Calculated properties

formula, space group, functional, remark, Zr2Pd–Ti2Pd mixing energy (I4/mmm endmembers as reference) [meV atom⁻¹]
ZrTi3Pd2, "Amm2, no. 38", LDA (VWN), doubtful: it includes the strain energy of another functional's geometry, 30.51
Zr3TiPd2, "Amm2, no. 38", LDA, doubtful: it includes the strain energy of another functional's geometry, 26.48
ZrTiPd, "Cmcm, no. 63", LDA (VWN), doubtful: it includes the strain energy of another functional's geometry, 41.91